Computed values

Crystal & Symmetry & Case & Theory & Remark & Result \\
\hline
HgCu$_{2}$SiTe$_{2}$S$_{2}$ & #5 & temperature: 300, mass of: S, mass: 79.0 & Boltzmann equation in r²SCAN+rVV10, with S's mass set to 79 & - & κ$_{l}$,avg (300 K, BTE, r2SCAN, mass of one element modified) 1.39 W m-1 K-1; lattice thermal conductivity along the most conductive direction at 300 K (BTE, r2SCAN, atomic mass of one element changed) 1.64 W m-1 K-1; lowest directional κ$_{L}$ at 300 K (r2SCAN, phonon BTE, mass of one element altered) 1.11 W m-1 K-1; κ$_{lat}$ anisotropy ratio (max/min) at 300 K from the r2SCAN phonon BTE with mass substitution on a single element 1.48; isotopically pure average lattice thermal conductivity at 300 K (r2SCAN, BTE, one element's mass changed) 1.40 W m-1 K-1; mean relative phonon linewidth at 300 K (BTE, r2SCAN, one element's mass changed) 3.22 % \\
Sr3Si2As4 & C2/c & temperature: 300, mass of: Sr, mass: 137.3 & Boltzmann equation in r²SCAN, with Sr's mass set to 137.3 & - & κ$_{l}$,avg (300 K, BTE, r2SCAN, mass of one element modified) 2.38 W m-1 K-1; lattice thermal conductivity along the most conductive direction at 300 K (BTE, r2SCAN, atomic mass of one element changed) 2.75 W m-1 K-1; lowest directional κ$_{L}$ at 300 K (r2SCAN, phonon BTE, mass of one element altered) 2.16 W m-1 K-1; κ$_{lat}$ anisotropy ratio (max/min) at 300 K from the r2SCAN phonon BTE with mass substitution on a single element 1.27; isotopically pure average lattice thermal conductivity at 300 K (r2SCAN, BTE, one element's mass changed) 2.40 W m-1 K-1; mean relative phonon linewidth at 300 K (BTE, r2SCAN, one element's mass changed) 1.20 % \\
chalcopyrite copper aluminum disulfide & #122 & temperature: 300, mass of: S, mass: 127.6 & Boltzmann equation in r²SCAN+rVV10, with S's mass set to 127.6 & - & κ$_{l}$,avg (300 K, BTE, r2SCAN, mass of one element modified) 9.82 W m-1 K-1; lattice thermal conductivity along the most conductive direction at 300 K (BTE, r2SCAN, atomic mass of one element changed) 9.87 W m-1 K-1; lowest directional κ$_{L}$ at 300 K (r2SCAN, phonon BTE, mass of one element altered) 9.79 W m-1 K-1; κ$_{lat}$ anisotropy ratio (max/min) at 300 K from the r2SCAN phonon BTE with mass substitution on a single element 1.01; isotopically pure average lattice thermal conductivity at 300 K (r2SCAN, BTE, one element's mass changed) 9.90 W m-1 K-1; mean relative phonon linewidth at 300 K (BTE, r2SCAN, one element's mass changed) 1.26 % \\
HgGa4As4S & I-4 & temperature: 300, grain: 20, mass of: S, mass: 74.9 & Boltzmann equation in r²SCAN+rVV10, with S's mass set to 74.9 & - & κ$_{l}$,avg (300 K, BTE, r2SCAN, mass of one element modified) 3.76 W m-1 K-1; lattice thermal conductivity along the most conductive direction at 300 K (BTE, r2SCAN, atomic mass of one element changed) 3.97 W m-1 K-1; lowest directional κ$_{L}$ at 300 K (r2SCAN, phonon BTE, mass of one element altered) 3.66 W m-1 K-1; κ$_{lat}$ anisotropy ratio (max/min) at 300 K from the r2SCAN phonon BTE with mass substitution on a single element 1.09; isotopically pure average lattice thermal conductivity at 300 K (r2SCAN, BTE, one element's mass changed) 3.78 W m-1 K-1; mean relative phonon linewidth at 300 K (BTE, r2SCAN, one element's mass changed) 1.46 % \\
La2SnSe & I41/amd & temperature: 300, mass of: La, mass: 300.0 & Boltzmann equation in r²SCAN, with La's mass set to 300 & without scattering by electrons; metallic, and in good metals electrons carry most of the heat; the lattice part leaves out scattering by electrons, so may be too high & κ$_{l}$,avg (300 K, BTE, r2SCAN, mass of one element modified) 5.45 W m-1 K-1; lattice thermal conductivity along the most conductive direction at 300 K (BTE, r2SCAN, atomic mass of one element changed) 5.70 W m-1 K-1; lowest directional κ$_{L}$ at 300 K (r2SCAN, phonon BTE, mass of one element altered) 4.95 W m-1 K-1; κ$_{lat}$ anisotropy ratio (max/min) at 300 K from the r2SCAN phonon BTE with mass substitution on a single element 1.15; isotopically pure average lattice thermal conductivity at 300 K (r2SCAN, BTE, one element's mass changed) 5.48 W m-1 K-1; lattice thermal conductivity along the a axis at 300 K from the Boltzmann transport equation in r2SCAN with the atomic mass of one element changed 5.70 W m-1 K-1 \\
Sc$_{4}$CaSi$_{3}$O$_{13}$ & #173 & temperature: 300, mass of: Sc, mass: 138.9 & Boltzmann equation in r²SCAN, with Sc's mass set to 138.9 & - & κ$_{l}$,avg (300 K, BTE, r2SCAN, mass of one element modified) 2.95 W m-1 K-1; lattice thermal conductivity along the most conductive direction at 300 K (BTE, r2SCAN, atomic mass of one element changed) 3.86 W m-1 K-1; lowest directional κ$_{L}$ at 300 K (r2SCAN, phonon BTE, mass of one element altered) 2.49 W m-1 K-1; κ$_{lat}$ anisotropy ratio (max/min) at 300 K from the r2SCAN phonon BTE with mass substitution on a single element 1.55; isotopically pure average lattice thermal conductivity at 300 K (r2SCAN, BTE, one element's mass changed) 2.96 W m-1 K-1; mean relative phonon linewidth at 300 K (BTE, r2SCAN, one element's mass changed) 2.10 % \\
ordered BeTe$_{0.75}$Se$_{0.25}$ & #215 & temperature: 300, mass of: Be, mass: 1.0 & Boltzmann equation in r²SCAN+rVV10, with Be's mass set to 1 & - & κ$_{l}$,avg (300 K, BTE, r2SCAN, mass of one element modified) 67.75 W m-1 K-1; lattice thermal conductivity along the most conductive direction at 300 K (BTE, r2SCAN, atomic mass of one element changed) 67.75 W m-1 K-1; lowest directional κ$_{L}$ at 300 K (r2SCAN, phonon BTE, mass of one element altered) 67.75 W m-1 K-1; κ$_{lat}$ anisotropy ratio (max/min) at 300 K from the r2SCAN phonon BTE with mass substitution on a single element 1.00; isotopically pure average lattice thermal conductivity at 300 K (r2SCAN, BTE, one element's mass changed) 132.66 W m-1 K-1; mean relative phonon linewidth at 300 K (BTE, r2SCAN, one element's mass changed) 0.20 % \\
zircon-type yttrium orthovanadate & - & temperature: 300, mass of: Y, mass: 45.0 & Boltzmann equation in r²SCAN, with Y's mass set to 45 & - & κ$_{l}$,avg (300 K, BTE, r2SCAN, mass of one element modified) 11.48 W m-1 K-1; lattice thermal conductivity along the most conductive direction at 300 K (BTE, r2SCAN, atomic mass of one element changed) 14.65 W m-1 K-1; lowest directional κ$_{L}$ at 300 K (r2SCAN, phonon BTE, mass of one element altered) 9.90 W m-1 K-1; κ$_{lat}$ anisotropy ratio (max/min) at 300 K from the r2SCAN phonon BTE with mass substitution on a single element 1.48; isotopically pure average lattice thermal conductivity at 300 K (r2SCAN, BTE, one element's mass changed) 11.50 W m-1 K-1; mean relative phonon linewidth at 300 K (BTE, r2SCAN, one element's mass changed) 1.62 % \\
Al$_{4}$MnCdS$_{8}$ & #81 & temperature: 300, mass of: Cd, mass: 65.4 & Boltzmann equation in r²SCAN+rVV10, with Cd's mass set to 65.4 & without scattering by spins & κ$_{l}$,avg (300 K, BTE, r2SCAN, mass of one element modified) 7.87 W m-1 K-1; lattice thermal conductivity along the most conductive direction at 300 K (BTE, r2SCAN, atomic mass of one element changed) 7.92 W m-1 K-1; lowest directional κ$_{L}$ at 300 K (r2SCAN, phonon BTE, mass of one element altered) 7.84 W m-1 K-1; κ$_{lat}$ anisotropy ratio (max/min) at 300 K from the r2SCAN phonon BTE with mass substitution on a single element 1.01; isotopically pure average lattice thermal conductivity at 300 K (r2SCAN, BTE, one element's mass changed) 7.95 W m-1 K-1; lattice thermal conductivity along the a axis at 300 K from the Boltzmann transport equation in r2SCAN with the atomic mass of one element changed 7.84 W m-1 K-1 \\
ZnBeSi$_{2}$As$_{4}$ & #82 & temperature: 300, mass of: As, mass: 31.0 & Boltzmann equation in r²SCAN, with As's mass set to 31 & - & κ$_{l}$,avg (300 K, BTE, r2SCAN, mass of one element modified) 31.26 W m-1 K-1; lattice thermal conductivity along the most conductive direction at 300 K (BTE, r2SCAN, atomic mass of one element changed) 32.29 W m-1 K-1; lowest directional κ$_{L}$ at 300 K (r2SCAN, phonon BTE, mass of one element altered) 29.22 W m-1 K-1; κ$_{lat}$ anisotropy ratio (max/min) at 300 K from the r2SCAN phonon BTE with mass substitution on a single element 1.11; isotopically pure average lattice thermal conductivity at 300 K (r2SCAN, BTE, one element's mass changed) 33.20 W m-1 K-1; mean relative phonon linewidth at 300 K (BTE, r2SCAN, one element's mass changed) 0.40 % \\
SrGaH5 & Pnma & temperature: 300, mass of: H, mass: 16.0 & Boltzmann equation in r²SCAN, with H's mass set to 16 & - & κ$_{l}$,avg (300 K, BTE, r2SCAN, mass of one element modified) 0.79 W m-1 K-1; lattice thermal conductivity along the most conductive direction at 300 K (BTE, r2SCAN, atomic mass of one element changed) 0.96 W m-1 K-1; lowest directional κ$_{L}$ at 300 K (r2SCAN, phonon BTE, mass of one element altered) 0.70 W m-1 K-1; κ$_{lat}$ anisotropy ratio (max/min) at 300 K from the r2SCAN phonon BTE with mass substitution on a single element 1.38; isotopically pure average lattice thermal conductivity at 300 K (r2SCAN, BTE, one element's mass changed) 0.79 W m-1 K-1; mean relative phonon linewidth at 300 K (BTE, r2SCAN, one element's mass changed) 6.60 % \\
ordered Hg$_{0.2}$Cd$_{0.8}$Te & #160 & temperature: 300, mass of: Hg, mass: 112.4 & Boltzmann equation in r²SCAN, with Hg's mass set to 112.4 & - & κ$_{l}$,avg (300 K, BTE, r2SCAN, mass of one element modified) 2.14 W m-1 K-1; lattice thermal conductivity along the most conductive direction at 300 K (BTE, r2SCAN, atomic mass of one element changed) 2.15 W m-1 K-1; lowest directional κ$_{L}$ at 300 K (r2SCAN, phonon BTE, mass of one element altered) 2.13 W m-1 K-1; κ$_{lat}$ anisotropy ratio (max/min) at 300 K from the r2SCAN phonon BTE with mass substitution on a single element 1.01; isotopically pure average lattice thermal conductivity at 300 K (r2SCAN, BTE, one element's mass changed) 2.16 W m-1 K-1; mean relative phonon linewidth at 300 K (BTE, r2SCAN, one element's mass changed) 4.67 % \\
rock-salt manganese(II) oxide & - & temperature: 300, mass of: O, mass: 127.6 & Boltzmann equation in r²SCAN+rVV10, with O's mass set to 127.6 & without scattering by spins & κ$_{l}$,avg (300 K, BTE, r2SCAN, mass of one element modified) 7.06 W m-1 K-1; lattice thermal conductivity along the most conductive direction at 300 K (BTE, r2SCAN, atomic mass of one element changed) 7.06 W m-1 K-1; lowest directional κ$_{L}$ at 300 K (r2SCAN, phonon BTE, mass of one element altered) 7.06 W m-1 K-1; κ$_{lat}$ anisotropy ratio (max/min) at 300 K from the r2SCAN phonon BTE with mass substitution on a single element 1.00; isotopically pure average lattice thermal conductivity at 300 K (r2SCAN, BTE, one element's mass changed) 7.08 W m-1 K-1; lattice thermal conductivity along the a axis at 300 K from the Boltzmann transport equation in r2SCAN with the atomic mass of one element changed 7.06 W m-1 K-1 \\
VMgO$_{3}$ & #63 & temperature: 300, mass of: V, mass: 200.0 & Boltzmann equation in r²SCAN, with V's mass set to 200 & without scattering by spins & κ$_{l}$,avg (300 K, BTE, r2SCAN, mass of one element modified) 11.29 W m-1 K-1; lattice thermal conductivity along the most conductive direction at 300 K (BTE, r2SCAN, atomic mass of one element changed) 13.01 W m-1 K-1; lowest directional κ$_{L}$ at 300 K (r2SCAN, phonon BTE, mass of one element altered) 9.52 W m-1 K-1; κ$_{lat}$ anisotropy ratio (max/min) at 300 K from the r2SCAN phonon BTE with mass substitution on a single element 1.37; isotopically pure average lattice thermal conductivity at 300 K (r2SCAN, BTE, one element's mass changed) 11.33 W m-1 K-1; lattice thermal conductivity along the a axis at 300 K from the Boltzmann transport equation in r2SCAN with the atomic mass of one element changed 13.01 W m-1 K-1 \\
CdHgMg$_{2}$S$_{4}$ & #121 & temperature: 300, mass of: Cd, mass: 65.4 & Boltzmann equation in r²SCAN, with Cd's mass set to 65.4 & - & κ$_{l}$,avg (300 K, BTE, r2SCAN, mass of one element modified) 3.56 W m-1 K-1; lattice thermal conductivity along the most conductive direction at 300 K (BTE, r2SCAN, atomic mass of one element changed) 4.26 W m-1 K-1; lowest directional κ$_{L}$ at 300 K (r2SCAN, phonon BTE, mass of one element altered) 2.17 W m-1 K-1; κ$_{lat}$ anisotropy ratio (max/min) at 300 K from the r2SCAN phonon BTE with mass substitution on a single element 1.96; isotopically pure average lattice thermal conductivity at 300 K (r2SCAN, BTE, one element's mass changed) 3.61 W m-1 K-1; mean relative phonon linewidth at 300 K (BTE, r2SCAN, one element's mass changed) 2.30 % \\
Si$_{2}$BP & #122 & temperature: 300, mass of: B, mass: 28.1 & Boltzmann equation in r²SCAN, with B's mass set to 28.1 & - & κ$_{l}$,avg (300 K, BTE, r2SCAN, mass of one element modified) 127.11 W m-1 K-1; lattice thermal conductivity along the most conductive direction at 300 K (BTE, r2SCAN, atomic mass of one element changed) 127.95 W m-1 K-1; lowest directional κ$_{L}$ at 300 K (r2SCAN, phonon BTE, mass of one element altered) 125.43 W m-1 K-1; κ$_{lat}$ anisotropy ratio (max/min) at 300 K from the r2SCAN phonon BTE with mass substitution on a single element 1.02; isotopically pure average lattice thermal conductivity at 300 K (r2SCAN, BTE, one element's mass changed) 146.41 W m-1 K-1; mean relative phonon linewidth at 300 K (BTE, r2SCAN, one element's mass changed) 0.20 % \\
CdCu$_{2}$GeTe$_{2}$S$_{2}$ & #5 & temperature: 300, mass of: S, mass: 127.6 & Boltzmann equation in r²SCAN, with S's mass set to 127.6 & - & κ$_{l}$,avg (300 K, BTE, r2SCAN, mass of one element modified) 3.73 W m-1 K-1; lattice thermal conductivity along the most conductive direction at 300 K (BTE, r2SCAN, atomic mass of one element changed) 4.15 W m-1 K-1; lowest directional κ$_{L}$ at 300 K (r2SCAN, phonon BTE, mass of one element altered) 3.30 W m-1 K-1; κ$_{lat}$ anisotropy ratio (max/min) at 300 K from the r2SCAN phonon BTE with mass substitution on a single element 1.26; isotopically pure average lattice thermal conductivity at 300 K (r2SCAN, BTE, one element's mass changed) 3.77 W m-1 K-1; mean relative phonon linewidth at 300 K (BTE, r2SCAN, one element's mass changed) 2.06 % \\
SnIn$_{2}$ZnP$_{4}$ & #121 & temperature: 300, mass of: Sn, mass: 65.4 & Boltzmann equation in r²SCAN, with Sn's mass set to 65.4 & - & κ$_{l}$,avg (300 K, BTE, r2SCAN, mass of one element modified) 33.75 W m-1 K-1; lattice thermal conductivity along the most conductive direction at 300 K (BTE, r2SCAN, atomic mass of one element changed) 34.54 W m-1 K-1; lowest directional κ$_{L}$ at 300 K (r2SCAN, phonon BTE, mass of one element altered) 32.18 W m-1 K-1; κ$_{lat}$ anisotropy ratio (max/min) at 300 K from the r2SCAN phonon BTE with mass substitution on a single element 1.07; isotopically pure average lattice thermal conductivity at 300 K (r2SCAN, BTE, one element's mass changed) 34.87 W m-1 K-1; mean relative phonon linewidth at 300 K (BTE, r2SCAN, one element's mass changed) 0.39 % \\
MgZnTeS & R3m & temperature: 300, mass of: S, mass: 79.0 & Boltzmann equation in r²SCAN+rVV10, with S's mass set to 79 & - & κ$_{l}$,avg (300 K, BTE, r2SCAN, mass of one element modified) 15.89 W m-1 K-1; lattice thermal conductivity along the most conductive direction at 300 K (BTE, r2SCAN, atomic mass of one element changed) 17.49 W m-1 K-1; lowest directional κ$_{L}$ at 300 K (r2SCAN, phonon BTE, mass of one element altered) 12.68 W m-1 K-1; κ$_{lat}$ anisotropy ratio (max/min) at 300 K from the r2SCAN phonon BTE with mass substitution on a single element 1.38; isotopically pure average lattice thermal conductivity at 300 K (r2SCAN, BTE, one element's mass changed) 16.56 W m-1 K-1; mean relative phonon linewidth at 300 K (BTE, r2SCAN, one element's mass changed) 0.87 % \\
Mg2Si2AsP3 & C2 & temperature: 300, mass of: As, mass: 207.0 & Boltzmann equation in r²SCAN, with As's mass set to 207 & - & κ$_{l}$,avg (300 K, BTE, r2SCAN, mass of one element modified) 14.08 W m-1 K-1; lattice thermal conductivity along the most conductive direction at 300 K (BTE, r2SCAN, atomic mass of one element changed) 15.96 W m-1 K-1; lowest directional κ$_{L}$ at 300 K (r2SCAN, phonon BTE, mass of one element altered) 12.75 W m-1 K-1; κ$_{lat}$ anisotropy ratio (max/min) at 300 K from the r2SCAN phonon BTE with mass substitution on a single element 1.25; isotopically pure average lattice thermal conductivity at 300 K (r2SCAN, BTE, one element's mass changed) 14.24 W m-1 K-1; mean relative phonon linewidth at 300 K (BTE, r2SCAN, one element's mass changed) 0.67 % \\
YNdCl$_{3}$ & #12 & temperature: 300, mass of: Cl, mass: 126.9 & Boltzmann equation in r²SCAN+rVV10, with Cl's mass set to 126.9 & - & κ$_{l}$,avg (300 K, BTE, r2SCAN, mass of one element modified) 2.24 W m-1 K-1; lattice thermal conductivity along the most conductive direction at 300 K (BTE, r2SCAN, atomic mass of one element changed) 3.45 W m-1 K-1; lowest directional κ$_{L}$ at 300 K (r2SCAN, phonon BTE, mass of one element altered) 1.19 W m-1 K-1; κ$_{lat}$ anisotropy ratio (max/min) at 300 K from the r2SCAN phonon BTE with mass substitution on a single element 2.90; isotopically pure average lattice thermal conductivity at 300 K (r2SCAN, BTE, one element's mass changed) 2.28 W m-1 K-1; mean relative phonon linewidth at 300 K (BTE, r2SCAN, one element's mass changed) 1.61 % \\
Fe2TiSi & Fm-3m & temperature: 300, mass of: Si, mass: 18.0 & Boltzmann equation in r²SCAN, with Si's mass set to 18 & - & κ$_{l}$,avg (300 K, BTE, r2SCAN, mass of one element modified) 58.16 W m-1 K-1; lattice thermal conductivity along the most conductive direction at 300 K (BTE, r2SCAN, atomic mass of one element changed) 58.16 W m-1 K-1; lowest directional κ$_{L}$ at 300 K (r2SCAN, phonon BTE, mass of one element altered) 58.16 W m-1 K-1; κ$_{lat}$ anisotropy ratio (max/min) at 300 K from the r2SCAN phonon BTE with mass substitution on a single element 1.00; isotopically pure average lattice thermal conductivity at 300 K (r2SCAN, BTE, one element's mass changed) 64.76 W m-1 K-1; mean relative phonon linewidth at 300 K (BTE, r2SCAN, one element's mass changed) 0.25 % \\
trirutile zinc antimonate & - & temperature: 300, mass of: Zn, mass: 121.8 & Boltzmann equation in r²SCAN, with Zn's mass set to 121.8 & - & κ$_{l}$,avg (300 K, BTE, r2SCAN, mass of one element modified) 14.73 W m-1 K-1; lattice thermal conductivity along the most conductive direction at 300 K (BTE, r2SCAN, atomic mass of one element changed) 15.34 W m-1 K-1; lowest directional κ$_{L}$ at 300 K (r2SCAN, phonon BTE, mass of one element altered) 14.42 W m-1 K-1; κ$_{lat}$ anisotropy ratio (max/min) at 300 K from the r2SCAN phonon BTE with mass substitution on a single element 1.06; isotopically pure average lattice thermal conductivity at 300 K (r2SCAN, BTE, one element's mass changed) 15.32 W m-1 K-1; mean relative phonon linewidth at 300 K (BTE, r2SCAN, one element's mass changed) 0.93 % \\
CdMgSi$_{2}$P$_{4}$ & #82 & temperature: 300, grain: 50, mass of: Cd, mass: 24.3 & Boltzmann equation in r²SCAN+rVV10, with Cd's mass set to 24.3 & - & κ$_{l}$,avg (300 K, BTE, r2SCAN, mass of one element modified) 25.88 W m-1 K-1; lattice thermal conductivity along the most conductive direction at 300 K (BTE, r2SCAN, atomic mass of one element changed) 26.12 W m-1 K-1; lowest directional κ$_{L}$ at 300 K (r2SCAN, phonon BTE, mass of one element altered) 25.76 W m-1 K-1; κ$_{lat}$ anisotropy ratio (max/min) at 300 K from the r2SCAN phonon BTE with mass substitution on a single element 1.01; isotopically pure average lattice thermal conductivity at 300 K (r2SCAN, BTE, one element's mass changed) 26.30 W m-1 K-1; mean relative phonon linewidth at 300 K (BTE, r2SCAN, one element's mass changed) 0.60 % \\